First-principles data

α-cristobalite SiO2(101) slab bearing 4.9 single silanols (≡Si-OH) per square nanometer of surface, band of the wag of NH2 bonded to N (mixed with the antisymmetric Mo-Cl stretch of Cl bonded to Mo; skeletal bend at Mo bonded to three Cl, N and O; one mode per cell) at the reacting site after the step O-MoCl4* + N2H4 → O-MoCl3(NHNH2)* + HCl (earlier: MoCl5 binds at O-H and loses Cl as HCl), 1.6 nm² per periodic cell | r2SCAN+rVV10 (remark: such values missed their lab check in r2SCAN+rVV10; the product may have lower forms) | harmonic normal-mode frequency 458 1/cm